Computed values

Formula	System	Theory	Remark	Result
SiHN(CH₃)₂(ads) on TiSi₂(021) (C49 structure, Si termination, a < c < b)	-	rev-vdW-DF2	-	shortest N-Si distance (adsorbate N, surface Si) 1.98 angstrom; shortest bond between an Si atom of the adsorbate and an Si atom of the surface 2.37 angstrom; shortest Si-Ti distance (adsorbate Si, surface Ti) 2.53 angstrom; longest C-N bond length in the adsorbate 1.49 angstrom; d_N–Si of the adsorbed species 1.90 angstrom; d_Si–H of the adsorbed species 1.50 angstrom
SiH3N(C(CH3)(NCH3))(CH3) adsorbed on Si-terminated MnP-type RhSi(011) (axes b < a < c)	-	rev-vdW-DF2	some starts fell apart, so it may be short-lived	shortest N-Si distance (adsorbate N, surface Si) 1.92 angstrom; shortest H-Rh distance (adsorbate H, surface Rh) 1.96 angstrom; longest C-N bond length in the adsorbate 1.47 angstrom; C-C bond length of the adsorbed species 1.50 angstrom; d_N–Si of the adsorbed species 1.80 angstrom; longest Si-H bond length in the adsorbate 1.52 angstrom
N₂/Si₀.₅Ge₀.₅(100)-p(2×2), bare surface, buckled dimers	not dissociated, surface concentration 0.82E14 cm-2	r²SCAN+rVV10	one random arrangement of the alloy	shortest adsorbate–surface N–Si distance 1.88 angstrom; largest Δd(N-N) on adsorption 0.016 angstrom
SiFN(CH₃)₂ adsorbed on the Si-terminated CoSi₂(111) surface	-	rev-vdW-DF2	-	shortest N-Si distance (adsorbate N, surface Si) 2.05 angstrom; shortest Si-Co distance (adsorbate Si, surface Co) 2.17 angstrom; shortest bond between an Si atom of the adsorbate and an Si atom of the surface 2.36 angstrom; longest C-N bond length in the adsorbate 1.49 angstrom; d_N–Si of the adsorbed species 1.86 angstrom; d_Si–F of the adsorbed species 1.62 angstrom
NH₂ adsorbed on NiSi(111) exposing both Ni and Si atoms	-	rev-vdW-DF2	-	shortest N-Si distance (adsorbate N, surface Si) 1.72 angstrom; d_N–H of the adsorbed species 1.02 angstrom
SiHN(CH₃)₂ adsorbed on Si-terminated IrSi(011) (axes b < a < c)	-	rev-vdW-DF2	-	shortest N-Si distance (adsorbate N, surface Si) 1.95 angstrom; shortest Si-Ir distance (adsorbate Si, surface Ir) 2.33 angstrom; shortest bond between an Si atom of the adsorbate and an Si atom of the surface 2.81 angstrom; d_C–N of the adsorbed species 1.49 angstrom; d_N–Si of the adsorbed species 1.93 angstrom; d_Si–H of the adsorbed species 1.50 angstrom
atomic N adsorbed on amorphous SiO2 with 4.1 Si-CH3 per nm²	coverage 0.69 per nm²	r²SCAN+rVV10	one small patch, and a learned potential made the glass; at best metastable, as a reacted form is lower in r2SCAN+rVV10; a bond of the surface opens	shortest adsorbate–surface N–Si distance 1.80 angstrom; shortest adsorbate–surface N–O distance 1.39 angstrom
HN(CH₃)₂* on Si-terminated tetragonal MoSi₂(112) precovered with 14.5 Si*/nm²	1.24 nm² of surface per periodic cell	rev-vdW-DF2	the surface itself rearranges; the layer rearranges into a higher form than its reference, and a lower one may exist; the layer is metastable	shortest N-Si distance (adsorbate N, surface Si) 1.99 angstrom; d_C–N of the adsorbed species 1.49 angstrom